Simulation summary

Formula & Case & Theory & Remark & C 1s XPS peak position on a binding-energy scale zeroed at the adsorbate-free surface's vacuum level and calibrated with one measured line [eV] \\
\hline
dehydrated amorphous SiO$_{2}$ with strained, exposed Si sites and 1.4 free OH/nm² & C atom (in C2H5S; bonded to 3 H and C) of reacted EtSH (split into C2H5S (on Si) and H (on O)), coverage 0.69 × 10¹⁴ cm⁻² & PBEsol ΔSCF on r2SCAN+rVV10 geometries & its lab check passed, but had no case like this; one small patch, and a learned potential made the glass; the surface is metastable, as it has a lower form; other products may be lower & 289.97 \\